Simulation summary

r2SCAN+rVV10 run on KAgO in Ibam, #72 finished: magnetization M = 0.0 μB/atom
r2SCAN+rVV10 run on Sc2NbAlC in P4/mmm, #123 finished: magnetization M = 0.0 μB/atom